DFT results

Crystal & Symmetry & System & Method & Ionization energy [eV] \\
\hline
(110) Mg$_2$B$_{24}$C surface & P$\bar{4}$n2 & top layer 2 B, then 2 B and 2 B, from the bulk band edges & DFT (r2SCAN) & 6.69 \\
(010) manganese(IV) sulfate surface & C2/m & top layer 2 O, then MnS$_2$O$_4$, from the bulk band edges & r2SCAN+U+rVV10 & 8.88 \\
(001) MgBeSn$_2$As$_4$ surface & I$\bar{4}$ & top layer half a plane of As, then MgSn, from the bulk band edges & hybrid DFT (HSE06) & 5.39 \\
(011) Ba$_4$MgSi$_2$N$_6$ surface & Fddd & top layer Ba, then Ba and N, from the bulk band edges & hybrid DFT (HSE06) & 2.20 \\
(103) Sr$_2$Cu$_2$CoO$_2$S$_2$ surface & I4/mmm & top layer half a plane of OS$_2$, then Cu, from the bulk band edges & hybrid DFT (HSE06) & 4.93 \\
(01$\bar{1}$2) NaSr$_3$TaO$_6$ surface & R$\bar{3}$c & top layer half a plane of NaSr, then O, from the bulk band edges & hybrid DFT (HSE06) & 3.89 \\
Ag2BeSnS4 & I-42m & (110) surface, ending in half a plane of Ag over S, from the bulk band edges & DFT (r2SCAN) & 5.90 \\
InSiSe3 & P-31m & (10-12) surface, ending in Se over Se, InSi, Se and Se, from the bulk band edges & hybrid DFT (HSE06) & 6.31 \\
(10$\bar{1}$) barium diselenide surface & C2/c & top layer Se, then Ba, from the bulk band edges & hybrid DFT (HSE06) & 5.34 \\
(001) MgZr$_2$O$_5$ surface & Cmcm & top layer O, then ZrO, from the bulk band edges & hybrid DFT (HSE06) & 7.41 \\
(001) SrZnTi$_2$O$_6$ surface & C2/c & top layer half a plane of O, then half a plane of O, Ti, O, SrZn, O, Ti, 2 O, 2 O and Ti, from the bulk band edges & hybrid DFT (HSE06) & 7.20 \\
(10$\bar{1}$0) Bi$_2$Si$_3$O$_9$ surface & P6$_3$/m & top layer 2 O, then Bi$_2$O$_2$, Si, O, Si, O and 2 O, from the bulk band edges & DFT (r2SCAN) & 7.79 \\
beta-BiFeO3 & Pnma & (110) surface, ending in Bi over half a plane of O, O and O, from the bulk band edges & r2SCAN+U & 5.55 \\
monoclinic Rb2WBr6 (20-1) surface & C2/m, monoclinic & RbBr3-terminated, with W beneath, from the bulk band edges & r2SCAN+U+rVV10 & 6.07 \\
(100) Sc$_4$C$_3$ surface & I$\bar{4}$3d & top layer half a plane of C, then 2 Sc, from the bulk band edges & DFT (r2SCAN) & 2.96 \\
La2ZrS5 & Pnma & (100) surface, ending in S over S and 2 La, from the bulk band edges & hybrid DFT (HSE06) & 5.01 \\